DFT results

At the r2SCAN+rVV10 level, trigonal S$_2$Se$_3$Te$_3$Ti$_4$ in #156 shows a volume of 23.6 Å³ per atom.
At the PBE+U level, rhombohedral CoInO$_6$Sr$_3$ in #167 shows a volume of 13.8 Å³ per atom.
At the r2SCAN meta-GGA level, hexagonal Al$_3$LaPd$_2$ in #191 shows a formation energy of -0.88 eV per atom.
According to GGA-PBE, the platinum ruthenium nickel silicide PtRuNi2Si4 in Pm has a formation energy of -0.57 eV per atom.